HSE06 + SOC run on calcite (calcium carbonate), valence-band holes finished: thermopower at 900 K for a doping level of 1e+18 cm⁻³ = 861 μV/K, thermopower at 900 K for a doping level of 1e+19 cm⁻³ = 663 μV/K, thermopower at 900 K for a doping level of 1e+20 cm⁻³ = 464 μV/K, thermopower at 900 K for a doping level of 1e+21 cm⁻³ = 266 μV/K
r²SCAN + SOC run on GaNaGe2O6 pyroxene, valence-band holes finished: thermopower at 900 K for a doping level of 1e+18 cm⁻³ = 838 μV/K, thermopower at 900 K for a doping level of 1e+19 cm⁻³ = 640 μV/K, thermopower at 900 K for a doping level of 1e+20 cm⁻³ = 442 μV/K, thermopower at 900 K for a doping level of 1e+21 cm⁻³ = 248 μV/K
r²SCAN + SOC run on CuPt-ordered In0.5Ga0.5P, valence-band holes finished: thermopower at 900 K for a doping level of 1e+18 cm⁻³ = 652 μV/K, thermopower at 900 K for a doping level of 1e+19 cm⁻³ = 460 μV/K, thermopower at 900 K for a doping level of 1e+20 cm⁻³ = 269 μV/K, thermopower at 900 K for a doping level of 1e+21 cm⁻³ = 116 μV/K
HSE06 + SOC run on ordered Cd0.2Zn0.8Te in P3m1, no. 156, valence-band holes finished: thermopower at 900 K for a doping level of 1e+18 cm⁻³ = 500 μV/K, thermopower at 900 K for a doping level of 1e+19 cm⁻³ = 307 μV/K, thermopower at 900 K for a doping level of 1e+20 cm⁻³ = 156 μV/K
r²SCAN + SOC run on SnP2Se3S3 in R3, no. 146, valence-band holes (remark: The undoped crystal's own electrons and holes change the coefficient by 10 μV/K or more up to 10¹⁸ per cm³ at 900 K, and the second set's often at heavier doping and lower temperature too. Those values hang on the gap, and on giving electrons and holes the same relaxation time. r2SCAN usually makes a gap too narrow. HSE06 gives these bands a gap of 1.51 eV) finished: thermopower at 900 K for a doping level of 1e+18 cm⁻³ = 482 μV/K, thermopower at 900 K for a doping level of 1e+19 cm⁻³ = 530 μV/K, thermopower at 900 K for a doping level of 1e+20 cm⁻³ = 336 μV/K, thermopower at 900 K for a doping level of 1e+21 cm⁻³ = 142 μV/K
HSE06 + SOC run on rubidium platinum telluride (Rb2PtTe2) in Immm, no. 71, conduction-band electrons finished: thermopower at 900 K for a doping level of 1e+18 cm⁻³ = -687 μV/K, thermopower at 900 K for a doping level of 1e+19 cm⁻³ = -489 μV/K, thermopower at 900 K for a doping level of 1e+20 cm⁻³ = -291 μV/K, thermopower at 900 K for a doping level of 1e+21 cm⁻³ = -101 μV/K
r²SCAN + SOC run on P2Te2O9 in Cc, no. 9, valence-band holes finished: thermopower at 900 K for a doping level of 1e+18 cm⁻³ = 787 μV/K, thermopower at 900 K for a doping level of 1e+19 cm⁻³ = 588 μV/K, thermopower at 900 K for a doping level of 1e+20 cm⁻³ = 390 μV/K, thermopower at 900 K for a doping level of 1e+21 cm⁻³ = 195 μV/K
r²SCAN + SOC run on Hg4ZnTe5 in R3m, electrons (remark: The undoped crystal's own electrons and holes change the coefficient by 10 μV/K or more up to 10¹⁸ per cm³ at 300 K, up to 10¹⁹ at 600 K and up to 10¹⁹ at 900 K, and the second set's often at heavier doping and lower temperature too. Those values hang on the overlap, and on giving electrons and holes the same relaxation time. r2SCAN can close a real gap) finished: thermopower at 900 K for a doping level of 1e+18 cm⁻³ = -65 μV/K, thermopower at 900 K for a doping level of 1e+19 cm⁻³ = -88 μV/K, thermopower at 900 K for a doping level of 1e+20 cm⁻³ = -65 μV/K